Computed values

| Formula | Space group | Case | Functional | Remark | Surface energy [J/m²] |
|---|---|---|---|---|---|
| SrP | P-62m | (11-21) facet | DFT (r2SCAN) | may be polar | 0.85 |
| TiW2Re | Immm | (011) facet | DFT (r2SCAN) | - | 3.56 |
| weberite-type Ho3TaO7 | - | (011) facet | DFT (r2SCAN) | - | 0.97 |
| NaLi2AsO4 | Pmn21 | (230) facet | DFT (r2SCAN) | - | 0.52 |
| ThPt2Zn4 | P42/mnm | (100) facet | DFT (r2SCAN) | - | 1.32 |
| CaPd4Si2 | P42/mnm | (311) facet | DFT (r2SCAN) | - | 1.38 |
| SrMg4Ag | Cmcm | (021) surface | DFT (r2SCAN) | - | 0.70 |
| sulvanite Cu3NbSe4 | - | (111) facet | DFT (r2SCAN) | may be polar | 0.65 |